DFT results

compound  system  theory  remark  result
a-Al2O3 (7.2 F/nm²)  F atom (bonded to Xe, and to Al of the surface) of intact adsorbed XeF2, coverage 0.90 per nm²  r²SCAN on r²SCAN+rVV10 geometries  one small patch, and a learned potential made the glass; the surface is metastable, as it has a lower form; at best metastable, as a reacted form is lower; less sure, as electrons probably drifted into a level that the hole pulls down  Bader charge on F in the core-hole state, including the charge of the hole -0.03 e; core-hole-induced increase in the adsorbate's Bader electron count (overestimates CT) 0.18
(111)-oriented CoSi2 with a bare surface ending in the atomic planes Si, Co, Si  F atom (in F4Mo; bonded to Mo, and to Si of the surface) of reacted MoF6 (split into F4Mo (on Co and Si) and 2 × F (on Si)), coverage 0.91 per nm²  r²SCAN on r²SCAN+rVV10 geometries  other products may be lower  Bader effective charge of fluorine in the ground state -0.83 e; Bader charge on F in the core-hole state, including the charge of the hole -0.10 e; core-hole-induced increase in the adsorbate's Bader electron count (overestimates CT) 0.51